{"compound": "ScAl3N4", "space_group": "P3m1", "system": "-1% biaxial strain in the (0001) plane", "method": "GLLB-SC", "calculated smallest direct gap [eV]": 5.237}
{"compound": "ZrTiGeS6", "space_group": "P3m1", "method": "GW (G0W0 from HSE06)", "calculated smallest direct gap [eV]": 1.691}
{"compound": "zinc silicate (Zn2SiO4)", "space_group": "I-42m", "system": "uniaxial [001] strain of +0.5%", "method": "LAK", "calculated smallest direct gap [eV]": 3.944, "expt.": "unstrained Zn2SiO4 (willemite, R-3): band gap = 5.4 eV"}
{"compound": "BaCuAgGeS3Se", "space_group": "P1", "system": "on the lattice of SrCuAgGeS3Se", "method": "HSE", "calculated smallest direct gap [eV]": 1.998}